## CuSrAtO6 [P312]
r²SCAN results
DOS effective mass m_d* of the conduction band: 12 mₑ
N_c at 300 K: 9.8e+20 cm^-3
separation between the lowest conduction band and the next one of the same spin: 0.04 eV
effective mass (holes): 13 mₑ
density of states effective mass of holes: 17 mₑ
valence band effective density of states N_v at 300 K: 1.7e+21 cm^-3

## potassium sodium plutonium fluoride (K2NaPuF6) [P2_1/c]
r²SCAN results
DOS effective mass m_d* of the conduction band: 32 mₑ
N_c at 300 K: 4.5e+21 cm^-3
separation between the lowest conduction band and the next one of the same spin: 0.00 eV
opposite-spin CB edge relative to the overall CB minimum: 0.91 eV
density of states effective mass of holes: 31 mₑ
valence band effective density of states N_v at 300 K: 4.4e+21 cm^-3

## C7H10FO7PS [P-1]
r2SCAN+rVV10 results
DOS effective mass m_d* of the conduction band: 13 mₑ
N_c at 300 K: 1.2e+21 cm^-3
energy separation between the two lowest conduction bands: 0.01 eV
effective mass (holes): 22 mₑ
density of states effective mass of holes: 14 mₑ
valence band effective density of states N_v at 300 K: 1.3e+21 cm^-3

## BaNbSbO6 [P-31c]
r²SCAN results
DOS effective mass m_d* of the conduction band: 2.3 mₑ
N_c at 300 K: 9e+19 cm^-3
energy separation between the two lowest conduction bands: 0.00 eV
effective mass (holes): 2.4 mₑ
density of states effective mass of holes: 2.1 mₑ
valence band effective density of states N_v at 300 K: 7.7e+19 cm^-3

## AuLaBaTe2Se [Cmcm]
r2SCAN+rVV10 results
DOS effective mass m_d* of the conduction band: 0.84 mₑ
N_c at 300 K: 1.9e+19 cm^-3
energy separation between the two lowest conduction bands: 0.04 eV
effective mass (holes): 0.50 mₑ
density of states effective mass of holes: 0.57 mₑ
valence band effective density of states N_v at 300 K: 1.1e+19 cm^-3

## chopinite Mg3P2O8 [P2_1/c]
r²SCAN results
DOS effective mass m_d* of the conduction band: 0.46 mₑ
N_c at 300 K: 7.7e+18 cm^-3
energy separation between the two lowest conduction bands: 1.96 eV
effective mass (holes): 3.8 mₑ
density of states effective mass of holes: 3.8 mₑ
valence band effective density of states N_v at 300 K: 1.8e+20 cm^-3

## lithium lead neptunium chloride (LiPbNpCl6) [P-31c]
r2SCAN+rVV10 results
DOS effective mass m_d* of the conduction band: 20 mₑ
N_c at 300 K: 2.3e+21 cm^-3
separation between the lowest conduction band and the next one of the same spin: 0.00 eV
density of states effective mass of holes: 20 mₑ
valence band effective density of states N_v at 300 K: 2.3e+21 cm^-3
ΔE to next VB (same spin): 0.00 eV

## C2H12CuN8O8 [C2/c]
r2SCAN+rVV10 results
DOS effective mass m_d* of the conduction band: 7.2 mₑ
N_c at 300 K: 4.9e+20 cm^-3
separation between the lowest conduction band and the next one of the same spin: 0.00 eV
opposite-spin CB edge relative to the overall CB minimum: 0.05 eV
effective mass (holes): 12 mₑ
density of states effective mass of holes: 7.8 mₑ